Computed values

AlAs₄Ga₆Sb₃ (Cm, no. 8), neutral Ga vacancy (site 6 of 6), supercell size: 42 atoms, reference: pure elements / DFT (LDA) (remark: doubtful: it includes the strain energy of another functional's geometry) / formation energy E_f: 2.8 eV
Au₃NaTe₄Zr (P4̄3m, no. 215), neutral Zr on the Na site, supercell size: 36 atoms, reference: pure elements / PET-OMat-S+D3(BJ) (machine-learned potential) / formation energy E_f: 1.9 eV
AuSnSrZn₂ (I4mm, no. 107), neutral Au vacancy, supercell size: 25 atoms, reference: pure elements / DFT-HSE06 (remark: doubtful: it includes the strain energy of another functional's geometry) / formation energy E_f: 1.2 eV
MoS₄Sn₃Te₄ (Cm, no. 8), neutral Mo on the Te site (3-fold site), supercell size: 24 atoms, reference: pure elements / r2SCAN+SOC (remark: doubtful: it includes the strain energy of another functional's geometry) / formation energy E_f: 1.8 eV
AgCrS₄Ti (P2/m, no. 10), neutral Cr interstitial, supercell size: 28 atoms, reference: pure elements / DFT-PBEsol / formation energy E_f: 0.5 eV
Mo₈W (I4/mmm, no. 139), neutral O in an interstitial position, 27-atom simulation cell, W-rich chemical potentials / BEEF-vdW (remark: doubtful: it includes the strain energy of another functional's geometry) / formation energy E_f: 0.6 eV
HfMg₂Pd₉ (P4/mmm, no. 123), neutral Pd on the Mg site, supercell size: 48 atoms, reference: pure elements / DFT-PBEsol / formation energy E_f: 1.7 eV
NbO₄W (I4₁md, no. 109), neutral W vacancy, supercell size: 36 atoms, reference: pure elements / rev-vdW-DF2 (remark: doubtful: it includes the strain energy of another functional's geometry) / formation energy E_f: 1.3 eV
CaIPSr (R3m, no. 160), neutral Sr vacancy, supercell size: 28 atoms, reference: pure elements / PET-OMat-S (machine-learned potential) / formation energy E_f: 4.6 eV
Mo₁₀Ta (C2/m, no. 12), neutral Mo vacancy (site 4 of 5), 33-atom simulation cell, Ta-rich chemical potentials / DFT-HSE06 (remark: doubtful: it includes the strain energy of another functional's geometry) / formation energy E_f: 4.1 eV
As₅Ga₂In₄P (Pm, no. 6), neutral In on the Ga site (site 1 of 2), supercell size: 24 atoms, reference: pure elements / DFT (LDA) (remark: doubtful: it includes the strain energy of another functional's geometry) / formation energy E_f: 0.1 eV
VW5Mo6 (Immm), neutral V-on-Mo antisite (next to 1 V and 7 W), 24-atom cell, from the pure elements / MACE-MPA-0 (machine-learned potential) / formation energy E_f: -0.3 eV
ordered Cd₀.₅Zn₀.₅S₀.₆₂₅Te₀.₃₇₅ (P3m1, no. 156), neutral S vacancy (site 1 of 5), supercell size: 48 atoms, reference: pure elements / r2SCAN+SOC (remark: doubtful: it includes the strain energy of another functional's geometry) / formation energy E_f: 3.3 eV
Ge₃Pd₃SiZr (Pm, no. 6), neutral Zr vacancy, supercell size: 32 atoms, reference: pure elements / optB88-vdW (remark: doubtful: it includes the strain energy of another functional's geometry) / formation energy E_f: 1.5 eV
Ga₉In₂Mg (P4/mmm, no. 123), neutral In vacancy, supercell size: 24 atoms, reference: pure elements / DFT-HSE06 (remark: doubtful: it includes the strain energy of another functional's geometry) / formation energy E_f: 0.1 eV
Cu₆NbTe₈W (P4̄m2, no. 115), neutral Te interstitial, supercell size: 32 atoms, reference: pure elements / DFT-PBEsol / formation energy E_f: 1.8 eV